First-principles data

DFT (PBEsol) run on trigonal AlGaAs₂ (space group P3m1, trigonal), superlattice with 1/1 periodicity finished: theoretical density = 4.451 g/cm³, average nearest-neighbor distance ⟨d_NN⟩ = 2.460 Å, lattice constant a = 4.011 Å, c-axis length = 6.600 Å, average nearest-neighbor distance around Ga (CN = 4) = 2.466 Å, average nearest-neighbor distance around Al (CN = 4) = 2.459 Å
r2SCAN meta-GGA run on NbS₂, two-dimensional (2D) nanosheet (remark: doubtful: it includes the strain energy of another functional's geometry) finished: enthalpy of formation = -1.21 eV/atom